With AM05, we obtain for orthorhombic ZrTi₂Pd₃Zn₆ (Imm2, orthorhombic) (remark: doubtful: it includes the strain energy of another functional's geometry) an excess enthalpy over a mechanical mixture of F4̄3m TiPdZn₂ and F4̄3m ZrPdZn₂ of 2.230 meV per atom.